First-principles data

Q: What does r²SCAN+D3(BJ)-ATM give for Cl2Na (I4/mmm)?
A: The theoretical band gap is 2.95 eV.

Task: estimate the PBEsol+D3 result for BeZn3Te3S (Cm).
Answer: theoretical band gap 1.53 eV

Q: What does AM05 give for CuGaIrZn (F-43m)?
A: The theoretical band gap is 0.00 eV.

Q: What does MS1 give for InYZr (P6_3/mmc) (lattice parameters set to ScZrIn values)?
A: The theoretical band gap is 0.00 eV.

Q: What does AM05 give for Sc3C2 (R-3m)?
A: The theoretical band gap is 0.00 eV.

Task: estimate the HSE06 result for CuRh2RuTi8 (I4/mmm).
Answer: theoretical band gap 0.00 eV

Q: What does TASK give for Ga3NP2 (Pmm2)?
A: The theoretical band gap is 0.23 eV.

Q: What does AM05 give for Ga7P2As2Sb3 (I-4m2) (on the lattice of In7P2As2Sb3)?
A: The theoretical band gap is 0.00 eV.